Simulation summary

At the GGA-PBEsol level, intergranular diffusion of Co along the Σ5 (310)[001] symmetrical tilt boundary in fcc Ir (remark: the same calculation in r2SCAN missed its lab check) shows a segregation energy relative to the most stable site in bulk Ir (negative = favourable) of -0.17 eV.